Task: estimate the SevenNet-l3i5 (machine-learned potential) result for Mg2Si2PSb2As (space group No. 5).
Answer: transverse sound velocity v_t of the polycrystalline aggregate 2.238 km/s and Debye temperature from elastic constants 251.6 K

Task: estimate the HSE06 result for TaZrMo4 (space group No. 216).
Answer: formation energy per atom -0.06 eV per atom